Crystal, Space group, Case, Theory, Remark, Result
Ni7Al, "I4/mmm, tetragonal", "+1.5% (100) biaxial strain, out-of-plane dimension fixed", HSE06, doubtful, ΔE vs. the undeformed cell 1.924 meV/atom; half-trace of the in-plane stress tensor (compression negative) 4.273 GPa
Mg2ZnN2, "I4/mmm, tetragonal", biaxially strained by -1.2% in the (100) plane, PBEsol, -, ΔE vs. the undeformed cell 4.221 meV/atom; half-trace of the in-plane stress tensor (compression negative) -4.306 GPa
monoclinic As2Te3, -, -3% [001] uniaxial strain, rVV10, -, ΔE vs. the undeformed cell 2.905 meV/atom; axial stress under uniaxial loading (tensile positive) -1.010 GPa
alpha-GeSe, Pnma, -1% uniaxial strain along [010], LDA, -, ΔE vs. the undeformed cell 0.443 meV/atom; axial stress under uniaxial loading (tensile positive) -0.653 GPa
TlCdRhCl6, "P312, trigonal", biaxially strained by +1% in the (10-10) plane, PBEsol, -, ΔE vs. the undeformed cell 0.489 meV/atom; half-trace of the in-plane stress tensor (compression negative) 0.283 GPa
WInO4, "Cmmm, orthorhombic", "+3% (001) biaxial strain, out-of-plane dimension fixed", PET-MAD-S 1.6 (machine-learned potential), -, ΔE vs. the undeformed cell 32.05 meV/atom; half-trace of the in-plane stress tensor (compression negative) 13.16 GPa
IrAsTe, "Pmn21, orthorhombic", "+2% (100) biaxial strain, out-of-plane dimension fixed", LDA, -, ΔE vs. the undeformed cell 16.15 meV/atom; half-trace of the in-plane stress tensor (compression negative) 6.122 GPa
SnPt2S4Se2, "P3m1, trigonal", -3% [1-100] uniaxial strain, rVV10, -, ΔE vs. the undeformed cell 7.514 meV/atom; axial stress under uniaxial loading (tensile positive) -3.675 GPa